Simulation summary

According to DFT-r2SCAN, GaPSeS3 [P1] (at 300 K) has a median mean free path of heat carriers of 53 nm, a thermal-conductivity-weighted median phonon group velocity of 2.3 km s⁻¹ and a median heat-carrier lifetime of 22 ps.